| formula | space group | theory | remark | bulk modulus [GPa] |
|---|---|---|---|---|
| ZrZn2Ga | I4/mmm, No. 139 | DFT (PBEsol) | - | 103 |
| ordered Mg0.6Zn0.4Se | I-4m2, No. 119 | DFT (PBEsol) | - | 54 |
| CoAg5 | Cmmm | DFT (PBEsol) | not the ground state | 126 |
| ordered Mg0.25Hg0.25Zn0.5Se | P3m1, No. 156 | DFT (PBEsol) | - | 55 |
| Y2Rh3Cu | R-3m, No. 166 | MACE-MPA-0 (machine-learned potential) | - | 124 |
| Bi3SbS4Br4 | P1, No. 1 | rVV10 | - | 26 |
| ordered CdPbP1.5Sb0.5 | C2, No. 5 | PET-OMat-S (machine-learned potential) | - | 42 |
| Ta4NbMo2 | Cmmm, No. 65 | DFT (PBEsol) | - | 216 |
| LaYAl2 | Amm2, No. 38 | DFT (PBEsol) | - | 53 |
| ordered Cd0.5Hg0.25Zn0.25Se | Amm2, No. 38 | PET-OMAD-S (machine-learned potential) | - | 53 |
| GaAl2BAs4 | R3m | GFN1-xTB (tight binding) | - | 80 |
| ordered W0.25Mo0.75S2 | P-6m2, No. 187 | GFN1-xTB (tight binding) | doubtful: it relaxed to a cell whose proportions differ from the given one's by over 8% | 56 |
| ScAuO2 | R-3m | r2SCAN meta-GGA | - | 149 |
| TiNb5 | C2/m | PET-MAD-S 1.6 (machine-learned potential) | - | 119 |
| NbW3Si8 | Pmmm, No. 47 | MACE-MPA-0 (machine-learned potential) | - | 275 |
| Zr4AlSn | I422 | PET-OMat-S (machine-learned potential) | - | 102 |
| Cu2Zn3 | R-3m | PET-MAD-S 1.6 (machine-learned potential) | - | 111 |
| Cd3Zn2Se2Te3 | R3m | PET-OMat-S (machine-learned potential) | - | 41 |
| Cs2AuH | R-3m, No. 166 | PET-MAD-S 1.6 (machine-learned potential) | - | 9 |
| NaAlSnTeSe3 | P1, No. 1 | PET-OMat-S (machine-learned potential) | - | 17 |
| NbV3Au2 | P-1 | SevenNet-l3i5 (machine-learned potential) | - | 169 |
| ordered CaZnSi0.5Ge0.5 | P-6m2, No. 187 | DFT (PBEsol) | - | 57 |
| Sc3Co2PdAg3Zn3 | Imm2, No. 44 | PET-OMat-S (machine-learned potential) | - | 90 |
| Ag3Si | Pmm2 | DFT (PBEsol) | - | 118 |